{"formula": "amorphous Si0.86Zr0.14O0.69N0.88", "xc": "r2SCAN+rVV10", "remark": "a learned potential made the glass; this method failed its lab check; its conductivities tend to be low", "Allen-Feldman thermal conductivity at 100 K [W m-1 K-1]": 0.420, "Allen-Feldman thermal conductivity at 150 K [W m-1 K-1]": 0.635, "Allen-Feldman thermal conductivity at 200 K [W m-1 K-1]": 0.797, "Allen-Feldman thermal conductivity at 250 K [W m-1 K-1]": 0.919, "Allen-Feldman thermal conductivity at 400 K [W m-1 K-1]": 1.14, "Allen-Feldman thermal conductivity at 500 K [W m-1 K-1]": 1.22}
{"formula": "amorphous Ge34Si23Se43", "xc": "r2SCAN+rVV10", "remark": "a learned potential made the glass; this method failed its lab check; its conductivities tend to be low", "Allen-Feldman thermal conductivity at 100 K [W m-1 K-1]": 0.180, "Allen-Feldman thermal conductivity at 150 K [W m-1 K-1]": 0.196, "Allen-Feldman thermal conductivity at 200 K [W m-1 K-1]": 0.203, "Allen-Feldman thermal conductivity at 250 K [W m-1 K-1]": 0.207, "Allen-Feldman thermal conductivity at 400 K [W m-1 K-1]": 0.212, "Allen-Feldman thermal conductivity at 500 K [W m-1 K-1]": 0.213}
{"formula": "amorphous Si0.67H0.33 (2.074 g/cc)", "xc": "r2SCAN+rVV10", "remark": "a learned potential made the glass; this method failed its lab check; its conductivities tend to be low", "Allen-Feldman thermal conductivity at 600 K [W m-1 K-1]": 0.602}
{"formula": "amorphous Ta2O5-Nb2O5-Y2O3 (molar ratio 60:30:10)", "xc": "r2SCAN+rVV10", "remark": "a learned potential made the glass; this method failed its lab check; its conductivities tend to be low", "Allen-Feldman thermal conductivity at 600 K [W m-1 K-1]": 0.784}
{"formula": "amorphous TiO2-ZrO2-PbO (molar ratio 57:23:20)", "xc": "r2SCAN+rVV10", "remark": "a learned potential made the glass; this method failed its lab check; its conductivities tend to be low", "Allen-Feldman thermal conductivity at 100 K [W m-1 K-1]": 0.401, "Allen-Feldman thermal conductivity at 150 K [W m-1 K-1]": 0.581, "Allen-Feldman thermal conductivity at 200 K [W m-1 K-1]": 0.713, "Allen-Feldman thermal conductivity at 250 K [W m-1 K-1]": 0.807, "Allen-Feldman thermal conductivity at 400 K [W m-1 K-1]": 0.958, "Allen-Feldman thermal conductivity at 500 K [W m-1 K-1]": 1.00}
{"formula": "amorphous Hf0.59Zr0.41O1.02N0.65", "xc": "r2SCAN+rVV10", "remark": "a learned potential made the glass; this method failed its lab check; its conductivities tend to be low", "Allen-Feldman thermal conductivity at 600 K [W m-1 K-1]": 0.988}
{"formula": "amorphous C69N13Si11O7 (3.003 g/cc)", "xc": "r2SCAN+rVV10", "remark": "a learned potential made the glass; the glass is under strong stress; the alloy has partly unmixed; this method failed its lab check; its conductivities tend to be low", "Allen-Feldman thermal conductivity at 600 K [W m-1 K-1]": 2.41}
{"formula": "amorphous Y83Si17 oxynitride with 43% N", "xc": "r2SCAN+rVV10", "remark": "a learned potential made the glass; this method failed its lab check; its conductivities tend to be low", "Allen-Feldman thermal conductivity at 600 K [W m-1 K-1]": 0.965}
{"formula": "amorphous Pb50Bi30Ba20 oxide", "xc": "r2SCAN+rVV10", "remark": "a learned potential made the glass; this method failed its lab check; its conductivities tend to be low", "Allen-Feldman thermal conductivity at 600 K [W m-1 K-1]": 0.361}
{"formula": "amorphous Ti36Ge31Hf26La7 oxide", "xc": "r2SCAN+rVV10", "remark": "a learned potential made the glass; this method failed its lab check; its conductivities tend to be low", "Allen-Feldman thermal conductivity at 600 K [W m-1 K-1]": 0.923}
{"formula": "amorphous Ta2O5-Al2O3-La2O3 (molar ratio 63:24:13)", "xc": "r2SCAN+rVV10", "remark": "a learned potential made the glass; this method failed its lab check; its conductivities tend to be low", "Allen-Feldman thermal conductivity at 100 K [W m-1 K-1]": 0.356, "Allen-Feldman thermal conductivity at 150 K [W m-1 K-1]": 0.482, "Allen-Feldman thermal conductivity at 200 K [W m-1 K-1]": 0.574, "Allen-Feldman thermal conductivity at 250 K [W m-1 K-1]": 0.641, "Allen-Feldman thermal conductivity at 400 K [W m-1 K-1]": 0.756, "Allen-Feldman thermal conductivity at 500 K [W m-1 K-1]": 0.795}
{"formula": "amorphous HfO2-Al2O3-TiO2 (molar ratio 81.9:6.4:11.7)", "xc": "r2SCAN+rVV10", "remark": "a learned potential made the glass; this method failed its lab check; its conductivities tend to be low", "Allen-Feldman thermal conductivity at 100 K [W m-1 K-1]": 0.395, "Allen-Feldman thermal conductivity at 150 K [W m-1 K-1]": 0.558, "Allen-Feldman thermal conductivity at 200 K [W m-1 K-1]": 0.686, "Allen-Feldman thermal conductivity at 250 K [W m-1 K-1]": 0.781, "Allen-Feldman thermal conductivity at 400 K [W m-1 K-1]": 0.939, "Allen-Feldman thermal conductivity at 500 K [W m-1 K-1]": 0.989}
{"formula": "amorphous Ti67Ta28Pb5 oxide", "xc": "r2SCAN+rVV10", "remark": "a learned potential made the glass; this method failed its lab check; its conductivities tend to be low", "Allen-Feldman thermal conductivity at 100 K [W m-1 K-1]": 0.409, "Allen-Feldman thermal conductivity at 150 K [W m-1 K-1]": 0.592, "Allen-Feldman thermal conductivity at 200 K [W m-1 K-1]": 0.727, "Allen-Feldman thermal conductivity at 250 K [W m-1 K-1]": 0.826, "Allen-Feldman thermal conductivity at 400 K [W m-1 K-1]": 0.990, "Allen-Feldman thermal conductivity at 500 K [W m-1 K-1]": 1.04}
{"formula": "amorphous Hf0.7Al0.3O1.08N0.51", "xc": "r2SCAN+rVV10", "remark": "a learned potential made the glass; this method failed its lab check; its conductivities tend to be low", "Allen-Feldman thermal conductivity at 100 K [W m-1 K-1]": 0.371, "Allen-Feldman thermal conductivity at 150 K [W m-1 K-1]": 0.522, "Allen-Feldman thermal conductivity at 200 K [W m-1 K-1]": 0.645, "Allen-Feldman thermal conductivity at 250 K [W m-1 K-1]": 0.738, "Allen-Feldman thermal conductivity at 400 K [W m-1 K-1]": 0.897, "Allen-Feldman thermal conductivity at 500 K [W m-1 K-1]": 0.948}
{"formula": "amorphous Al2O3-SiO2-CaO (molar ratio 52.7:35.1:12.2)", "xc": "r2SCAN+rVV10", "remark": "a learned potential made the glass; this method failed its lab check; its conductivities tend to be low", "Allen-Feldman thermal conductivity at 100 K [W m-1 K-1]": 0.504, "Allen-Feldman thermal conductivity at 150 K [W m-1 K-1]": 0.767, "Allen-Feldman thermal conductivity at 200 K [W m-1 K-1]": 0.963, "Allen-Feldman thermal conductivity at 250 K [W m-1 K-1]": 1.11, "Allen-Feldman thermal conductivity at 400 K [W m-1 K-1]": 1.35, "Allen-Feldman thermal conductivity at 500 K [W m-1 K-1]": 1.43}
{"formula": "amorphous HfO2-Al2O3 (molar ratio 87:13)", "xc": "r2SCAN+rVV10", "remark": "a learned potential made the glass; this method failed its lab check; its conductivities tend to be low", "Allen-Feldman thermal conductivity at 600 K [W m-1 K-1]": 1.02}